crystal & space group & functional & shear modulus [GPa] & Young's modulus [GPa] \\
\hline
trigonal CaLu$_{2}$Au$_{3}$ & P$\bar{3}$m1 & r²SCAN & 35 & 92 \\